Calculated properties

LDA gives CoPtMo [P2<sub>1</sub>/m] a magnetic moment of 0.11 μ_B/atom.

PBEsol predicts that Al<sub>4</sub>Co<sub>5</sub>Ti [P4/mmm] (+1% [110] uniaxial strain) has a magnetic moment of 0.04 μ_B/atom.

PBE+U predicts that Sr2HfVO6 [P-1] has a magnetic moment of 0.00 μ_B/atom.

r2SCAN+D3(BJ) predicts that Sn<sub>2</sub>VSSe<sub>5</sub> [P3m1] has a magnetic moment of 0.11 μ_B/atom.